TiW5 [Cmmm]; DFT (r2SCAN); imaginary dielectric function ε_2 (interband only) at 3 eV: 20; imaginary dielectric function ε_2 (interband only) at 5 eV: 21
ScHf2B6 [No. 191]; DFT (r2SCAN); imaginary dielectric function ε_2 (interband only) at 3 eV: 15; imaginary dielectric function ε_2 (interband only) at 5 eV: 7.0
Sc5HfN4 [No. 12]; DFT (r2SCAN); imaginary dielectric function ε_2 (interband only) at 0.5 eV: 49; imaginary dielectric function ε_2 (interband only) at 0.75 eV: 32; imaginary dielectric function ε_2 (interband only) at 1 eV: 22; imaginary dielectric function ε_2 (interband only) at 1.25 eV: 16; imaginary dielectric function ε_2 (interband only) at 1.5 eV: 14; imaginary dielectric function ε_2 (interband only) at 2 eV: 11
Sc3C2 [No. 167]; DFT (r2SCAN); imaginary dielectric function ε_2 (interband only) at 3 eV: 8.8; imaginary dielectric function ε_2 (interband only) at 5 eV: 7.6